Compound & Space group & Case & Method & Remark & Result \\
\hline
O vacancy near the SiO$_{2}$/polar-GaN interfaces & - & 6.1 Å into the amorphous SiO2 from interface 1, the Ga face, (0001), of GaN against SiO2, total charge 0, reaction: Si-Si + H2 → Si-H + H-Si & RPBE + transition-state theory with a kT/h prefactor & one path at one site in one model; may include a change elsewhere in the stack; not checked against measurements & log10 of the zero-point-corrected forward rate per second (at 125 °C) -14.9; log10 of the zero-point-corrected forward rate per second (at 400 °C) -3.3; log10 of the zero-point-corrected reverse rate per second (at 125 °C) -34.5; log10 of the zero-point-corrected reverse rate per second (at 400 °C) -14.9 \\
reaction Ti(CH3)* + H* → Ti* + CH4* on Si/Ti-terminated C54-TiSi2(131) (axes a < b < c) & - & - & r²SCAN+rVV10//rev-vdW-DF2 & this method puts whole depositions too far uphill & reaction energy (each species adsorbed separately) 0.13 eV \\
gas-phase insertion reaction of SiCl$_{2}$ with Ti(CH$_{3}$)Cl$_{3}$ giving Ti(SiCl$_{2}$CH$_{3}$)Cl$_{3}$ & - & - & transition-state theory with Eckart tunneling on PW6B95-D3(BJ)//ωB97X-D3(BJ) & the same calculation in ωB97M-V missed its lab check on rates; may be far slower at low pressure & log10 of the rate constant in cm³ molecule⁻¹ s⁻¹ (100 °C, high-pressure limit) -13.9; log10 of the rate constant in cm³ molecule⁻¹ s⁻¹ (200 °C, high-pressure limit) -14.0; log10 of the rate constant in cm³ molecule⁻¹ s⁻¹ (300 °C, high-pressure limit) -14.1; log10 of the rate constant in cm³ molecule⁻¹ s⁻¹ (400 °C, high-pressure limit) -14.2 \\
amorphous oxide with a metal composition of In:Ga:Zn = 3:1:1 & - & In atom (bonded to 6 O; to 5 O without the defect; 3.71 Å from the defect) at an O vacancy holding one H (charge -1; as H on metal; the missing O was bonded to 2 In and 1 Ga; nearest metals In at 2.0 Å, Ga at 2.2 Å, In at 2.3 Å, In at 3.4 Å and Ga at 3.6 Å) & r2SCAN & such values missed their lab check, which had only other elements; a learned potential made the glass; metals trap two of the electrons, and in HSE06 such forms are almost never as stable as charge +1 & quadrupole coupling C_Q of ¹¹⁵In 290 MHz; field-gradient asymmetry η 0.64 \\
aqueous cleavage of the Si-N bond of Si(OPO(OH)2)(OH)2-NHSiH3 (a cluster model of nitride in phosphoric acid) by OH⁻ with N(CH3)4⁺ & - & 3 additional explicit water molecules, 1 M preassociated etchant, associative pathway & ωB97M-V/C-PCM//B3LYP-D4 & this method missed its lab check & Gibbs energy of the reactant complex relative to the separated reactants (25 °C) -99.6 kJ/mol; Gibbs energy of the first transition state relative to the separated reactants (Si-O forms and H transfer, 25 °C) -20.1 kJ/mol; Gibbs energy of the intermediate relative to the separated reactants (adduct, 25 °C) -103.4 kJ/mol; Gibbs energy of the second transition state relative to the separated reactants (Si-N breaks, 25 °C) -97.6 kJ/mol; Gibbs energy of the product complex relative to the separated reactants (25 °C) -132.1 kJ/mol \\
amorphous In-Ga-Zn oxide (In:Ga:Zn = 3:2:1) & - & H atom (neighbours Ga at 1.66 Å (which has 4 O), Zn at 1.83 Å (3 O), In at 2.30 Å (5 O); nearest O at 2.43 and 2.46 Å) at an O vacancy holding one H (charge -1; as H on metal; the missing O was bonded to 2 In, 1 Ga and 1 Zn; nearest metals Zn at 1.8 Å, Ga at 2.0 Å, In at 2.2 Å, In at 2.6 Å and In at 3.3 Å) & r2SCAN & such values missed their lab check, which had only other elements; a learned potential made the glass; it may ionize in a larger cell; metals trap two of the electrons, and in HSE06 such forms are almost never as stable as charge +1; includes a lasting rearrangement of the glass & quadrupole coupling C_Q of ²H 0.066 MHz; field-gradient asymmetry η 0.45 \\
the reaction Co(tmeda)(CH3)Cl* → Co(tmeda)Cl* + CH3* on Co(0001) & - & tmeda: tetramethylethylenediamine & harmonic transition-state theory on RPBE//rev-vdW-DF2 & a pose with a barely broken bond is lower; only an estimate, as no saddle converged & log10 of the backward rate constant in s⁻¹ (300 °C, per site at unit coverages) -2.1 \\
polar orthorhombic (Pca21) Hf$_{0.5}$Zr$_{0.5}$O$_{2}$ & - & film orientation (011), biaxial strain +1%, one Hf$_{16}$Zr$_{16}$O$_{64}$ SQS, switching path: uniform, via Pbcm, oxygen through the cation planes & HSE06 on r²SCAN+rVV10 geometries & - & theoretical band gap (at the transition state) 5.70 eV \\
ZrO$_{2}$ in the tetragonal P42/nmc phase with 6.25% calcium and 12.5% niobium substitution on the cation sublattice & - & zero pressure, one Zr$_{26}$Nb$_{4}$Ca$_{2}$O$_{64}$ SQS & r²SCAN+rVV10 & not checked against measurements & shortest edge of the pseudocubic cell 5.076 Å; middle edge of the pseudocubic cell 5.094 Å; longest edge of the pseudocubic cell 5.241 Å \\
O vacancy near the interface of orthorhombic HfO$_{2}$(100) on amorphous Al$_{2}$O$_{3}$ & - & site 5.8 Å deep in the orthorhombic HfO$_{2}$ layer from interface 2, bound to 3 Hf atoms & HSE06 & one site in one model; this method missed its lab check & transition level above valence band of amorphous Al2O3 (+1/0) 3.58 eV; transition level below conduction band of amorphous Al2O3 (+1/0) 1.86 eV; transition level above valence band of orthorhombic HfO2 (0/-2) 5.39 eV; transition level below conduction band of orthorhombic HfO2 (0/-2) 0.64 eV; transition level above valence band of amorphous Al2O3 (0/-2) 4.83 eV; transition level below conduction band of amorphous Al2O3 (0/-2) 0.61 eV \\
Ta$_{2}$N & P$\bar{3}$1m, No. 162 & Os diffusing by the vacancy mechanism, Ta sublattice, paired with V_Ta, rich limits at the elemental references or the onset of spontaneous vacancy formation, other compounds not considered & r2SCAN & this method missed its lab check; diffusion in real samples may be far faster & activation energy of diffusion with equilibrium vacancies (Ta-rich) 5.32 eV; activation energy of diffusion with equilibrium vacancies (N-rich) 3.78 eV \\
polar o-Hf$_{0.75}$Zr$_{0.25}$O$_{2}$ with 3.12% of the cations replaced by Mg and 1.56% of the O sites left vacant as compensation & - & zero pressure, one Hf$_{23}$Zr$_{8}$MgO$_{63}$ SQS & PBEsol & not checked against measurements & mean optical permittivity 5.15 \\
TiSi & Pnma, No. 62 & In diffusing by the vacancy mechanism, Si-site substitution plus Si vacancy, b < c < a cell convention, element-rich limits at the elemental phases or spontaneous vacancy onset, ignoring other compounds & RPBE on r²SCAN geometries & the same calculation in r2SCAN missed its lab check; diffusion in real samples may be far faster & activation energy of diffusion with equilibrium vacancies (Ti-rich) 3.85 eV; activation energy of diffusion with equilibrium vacancies (Si-rich) 5.33 eV \\
3C-SiC & F$\bar{4}$3m, No. 216 & substitutional Mo on the Si site ($\mathrm{Mo_{Si}}$), 3C polytype, charge +1, spin 1/2, about D2d symmetry, nucleus: Si with 4 C at 1.88 to 1.89 Å, 4.36 Å from the atom with the most spin, mean of 4 alike & r²SCAN on HSE06 geometries & the isotropic part lacks core polarization & isotropic ²⁹Si hyperfine coupling a -1.43 MHz; axial ²⁹Si hyperfine coupling b (A∥ = a + 2b) -0.21 MHz \\
the aqueous oxidation of the Ge-Si bond of Ge(GeH3)(SiH3)(OH)-SiH3 (a cluster model of SiGe) by peracetic acid & - & 3 further explicit waters, etchant at 1 mol/L, multistep oxidation & r²SCAN-D4/SMD//B3LYP-D4 & this method missed its lab check; the vibrations don't confirm a saddle; ωB97M-V's barriers for Ge and SiGe are far above those from measured etch rates & log10 of the Eyring rate per bond in s⁻¹ (25 °C, 1 mol/L of etchant) 0.7 \\
amorphous oxide with a metal composition of In:Ga:Zn = 2:3:1 & - & In atom (bonded to 6 O; 3.86 Å from the defect) at interstitial H (charge +1; as a hydroxyl; nearest metals In at 2.5 Å, In at 2.6 Å, In at 2.8 Å, In at 2.9 Å and Ga at 3.1 Å) & r2SCAN & not checked against measurements; a learned potential made the glass; without the cell's charged background, about 0.2 eV higher per unit of positive charge; with the core hole its sign may differ & initial-state In 1s binding-energy shift (relative to its element's mean in the defect-free film) 0.18 eV; initial-state In 1s binding-energy shift (relative to the same atom without the defect) 0.06 eV \\
amorphous Ga-Zn oxide (Ga:Zn = 1:5) & - & O atom (bonded to 1 Ga and 3 Zn at 1.88 to 2.12 Å), defect-free, quenched sample 3 & r²SCAN with semicore states & such values missed their lab check; a learned potential made the glass; the sign means little, as η is near 1 & quadrupole coupling C_Q of ¹⁷O 2.52 MHz \\
MoP & P$\bar{6}$m2, No. 187 & Pt diffusing by the vacancy mechanism, replacing molybdenum, with a molybdenum-site vacancy as its partner & RPBE on r²SCAN geometries & not checked against measurements; a structure wasn't relaxed in its final electronic state & solute-vacancy binding energy (positive if they attract) 0.26 eV \\
polar orthorhombic (Pca21) ZrO2 with Gd on 12.5% of the cation sites and F on 6.25% of the anion sites & - & stress-free, one quasi-random Zr28Gd4O60F4 cell, uniform polarization reversal with the polar and spacer layers swapping roles & r2SCAN & the same calculation in r2SCAN+rVV10 missed its lab check; real films switch at far lower fields & intrinsic coercive field from the path's steepest slope (forward) 10.2 MV/cm; intrinsic coercive field from the path's steepest slope (backward) 4.2 MV/cm \\
Q³ α-cristobalite SiO$_{2}$(101) surface (4.9 SiOH nm⁻²) & - & band of the C-C stretch of CH3 bonded to C (mixed with the C-C stretch of CH bonded to two C and Ru; the higher in wavenumber of 2 such; one mode per cell) at the reacting site after the step O-H* + Ru(EtCp)(dmpd) → O-Ru(dmpd)* + EtCpH (dmpd = 2,4-dimethylpentadienyl), A$_{cell}$ = 1.6 nm² & r²SCAN+rVV10 & the product may have lower forms & mean length of the stretching bonds 1.503 Å; Cartesian force constant between the bond's two atoms (along the bond) 19.8 eV/Å²; share of the named motion in the band 44 % \\
cyclic surface species [C(CH$_{2}$CH$_{3}$)CH$_{2}$CH$_{2}$CH$_{2}$CH] on the Al termination of Ni$_{2}$Al$_{3}$(10$\bar{1}$1) & - & - & rev-vdW-DF2 & this method missed its lab check on binding energies & harmonic free energy of adsorption at 10 Pa (200 °C) -0.23 eV; harmonic free energy of adsorption at 10 Pa (300 °C) 0.06 eV; harmonic free energy of adsorption at 10 Pa (400 °C) 0.34 eV \\
bare β-Ga2O3(010) & - & ordered monolayer of the carboxylic acid C13H26O2 (R-COOH → RCOO* + H*, R = dodecyl, H* on a surface anion), 1.46 molecules per nm², 1 per cell & BEEF-vdW on rev-vdW-DF2 geometries & not checked against measurements; the uncoated surface has a lower, rebuilt form & reaction energy per molecule (from the uncoated surface and the gas, negative if favourable) -3.35 eV \\
one B atom filling a single Ni vacancy 1.4 Å beneath the Al-terminated (100) facet of NiAl & - & optimized geometry has B off its nominal site & RPBE on rescaled rev-vdW-DF2 geometries & the same calculation in rev-vdW-DF2 missed its lab check on pure metals; the clean slab may be magnetic & substitution energy (B taken from gaseous BH3 minus 3/2 H2, Ni returned to ferromagnetic solid Ni) 0.25 eV \\
gaseous TaCl(NH2) & - & name: amidochlorotantalum & binary-encounter-Bethe (BEB) theory on G0W0 levels//ωB97X-D3(BJ) & not checked against measurements; a ground state's spin is unsure; spin-contaminated & total electron-impact ionization cross section at 50 eV 12.4 Å²; total electron-impact ionization cross section at 70 eV 12.6 Å²; total electron-impact ionization cross section at 100 eV 11.9 Å²; total electron-impact ionization cross section at 200 eV 9.12 Å²; total electron-impact ionization cross section at 500 eV 5.23 Å²; total electron-impact ionization cross section at 1000 eV 3.14 Å² \\
amorphous ternary oxide containing gallium and zinc in a mole ratio of 1 to 1 & - & Ga atom (bonded to 5 O; 3.95 Å from the defect) at an O vacancy holding one H (charge +1; as H on metal; the missing O was bonded to 1 Ga and 3 Zn; nearest metals Zn at 2.0 Å, Zn at 2.0 Å, Ga at 2.1 Å, Zn at 2.1 Å and Ga at 3.2 Å) & LAK on r²SCAN geometries & such values missed their lab check; a learned potential made the glass & quadrupole coupling C_Q of ⁷¹Ga 11.4 MHz \\
pristine (110) surface of rutile TiO$_{2}$ & - & ordered monolayer of the carboxylic acid C3H6O2 (R-COOH → RCOO* + H*, R = ethyl, H* on a surface anion), packing density 2.61 molecules/nm², 1 per supercell & rev-vdW-DF2 & this kind of calculation missed its lab check; sensitive to the slab's thickness & monolayer thickness (from the uncoated surface's top atom to the molecules', not counting H) 3.4 Å \\
Ge(100)-(2×1), with one Br on each dimer atom & - & etch step (*Ge)GeBr3 + HBr(g) → *GeH + GeBr4(g) (HBr breaking the last Ge-Ge back bond; once the site has reacted with 2 Br2), 1.28 nm² cell & transition-state theory on rev-vdW-DF2//r²SCAN+rVV10 & r2SCAN+rVV10 missed its lab check on barriers; a barrierless path may exist; a higher saddle may lie on the way; includes the strain of a crowded layer; other bonds change too; the saddle covers only a later part of the step & log10 of the rate constant of crossing the barrier in s⁻¹ (from the start of the path, 25 °C) -1.9; log10 of the rate constant of crossing the barrier in s⁻¹ (from the start of the path, 250 °C) 3.6; log10 of the rate constant of crossing the barrier in s⁻¹ (from the start of the path, 600 °C) 6.6 \\
SnO$_{2}$(110) (rutile, fluorinated, F coverage 9.3 nm⁻²) & - & reaction Sn(CF3COO)3* + F* + CF3COOH(g) → Sn(CF3COO)4* + HF(g) at a top Sn atom (originally bonded to 5 O and 1 F), A = 1.29 nm² per surface cell & HSE06-D3(BJ)//r²SCAN+rVV10 & not checked against measurements; a state may be metastable; sensitive to the slab's thickness & reaction energy of the ligand's uptake 1.30 eV \\
wurtzite AlN & - & Mg–Mg complex ($\mathrm{Mg_{Al}}$–$\mathrm{Mg_{Al}}$), charge +1, spin 3/2, about C1 symmetry, nucleus: N with 3 Al at 1.90 to 1.94 Å and 1 Mg at 2.13 Å, 3.46 Å from the atom with the most spin & HSE06 & - & isotropic ¹⁴N hyperfine coupling a 5.23 MHz; axial ¹⁴N hyperfine coupling b (A∥ = a + 2b) 10.3 MHz; quadrupole coupling eQVzz/h of ¹⁴N 5.22 MHz; field-gradient asymmetry η 0.00; net spin on the atom (in its Voronoi cell) 0.653 electrons; net s spin on the atom (in its PAW sphere) 0.014 electrons \\
monoclinic ZrO$_{2}$, space group P21/c, doped with gallium (12.5% of cation sites) and containing 3.12% compensating oxygen vacancies & - & epitaxially strained to the (111) plane of the polar phase at 0% biaxial strain, in its own lowest-energy orientation, single Zr$_{28}$Ga$_{4}$O$_{62}$ SQS & r²SCAN+rVV10 & the monoclinic phase is strongly distorted & density 5.626 g/cm³; effective polar phonon frequency 290 cm-1 \\
β-Si$_{3}$N$_{4}$ (10$\bar{1}$0) surface without adsorbates & - & surface Si atom (bonded to 3 N, and to O of the adsorbate; 0.3 Å above the adsorbate-free surface's top heavy atom; one of 2 alike) beside reacted acetic acid (split into C2H3O2 (on Si) and H (on N)), θ = 0.76 nm⁻² & r²SCAN ΔSCF on r²SCAN+rVV10 geometries & its lab check passed, but had no case like this; other products may be lower & core-level Si 2p3/2 binding energy (from the vacuum level of the adsorbate-free surface, calibrated to one measured line) 108.38 eV; core-level Si 2p3/2 binding-energy shift (relative to the substrate's own line) 0.99 eV; initial-state part of the Si 2p3/2 shift (relative to the substrate's own line) 0.77 eV; final-state (screening) part of the Si 2p3/2 shift (relative to the substrate's own line) 0.22 eV \\
rutile GeO2 & P42/mnm & Tc on Ge's site, charge +1, spin 1, about C2h symmetry, nucleus: O with 2 Ge at 1.88 to 1.92 Å and 1 Tc at 1.94 Å, 1.94 Å from the atom with the most spin, mean of 2 alike & HSE06 & the ground state is unsure & principal ¹⁷O hyperfine value (smallest in size) 1.08 MHz; principal ¹⁷O hyperfine value (middle in size) 5.95 MHz; principal ¹⁷O hyperfine value (largest in size) -13.3 MHz; core-polarization part of the isotropic ¹⁷O hyperfine coupling 5.19 MHz \\